Simulation summary

CuV4Te4 (I4/m, no. 87)
functional: PBEsol
mean atomic volume: 20.1 Å3/atom

Cs4Cd2Br3Cl5 (Pm, no. 6)
functional: an optimally tuned hybrid (PBE-based, with a spin-orbit correction)
theoretical difference between the minimum direct gap and the fundamental gap with the optimally tuned hybrid functional: 0.00 eV

Sr2Cu2O5 (Ima2, no. 46)
functional: PBEsol
magnetization M: 0.00 Bohr magnetons per atom

Mn4WN5 (I-4, no. 82)
functional: r2SCAN
lowest energy among non-FM spin configurations, referenced to FM: -334 meV per magnetic atom

Cs2AcBr5 (Cmcm, no. 63)
functional: r2SCAN+rVV10
crystallographic density Dx: 4.44 g/cc
energy above the convex hull of competing phases: 41 meV/atom
cohesive energy per atom: 3.81 eV per atom

PaRh6SbAs3 (P-6m2)
functional: r2SCAN
magnetization M: 0.00 Bohr magnetons per atom

NaTaWO6 (P3, no. 143), without spin polarization
functional: r2SCAN
ΔHf: -2.59 eV per atom

CmPtAl (Pnma, no. 62)
functional: PBE
maximum local magnetic moment: 6.63 Bohr magnetons
saturation magnetisation μ_0M_s: 0.00 T
modulus of the electron spin polarization P(EF): 0.0 %
lowest energy among non-FM spin configurations, referenced to FM: -8 meV per magnetic atom